Simulation summary

amorphous InGaZnO4 of low density (5.53 g/cm³), In atom (bonded to 5 O at 2.05 to 2.27 Å), defect-free, quenched sample 4; LAK on r2SCAN geometries (remark: such values missed their lab check, which had only other elements; a learned potential made the glass; the sign means little, as η is near 1); C_Q (e²qQ/h) of ¹¹⁵In: 233 MHz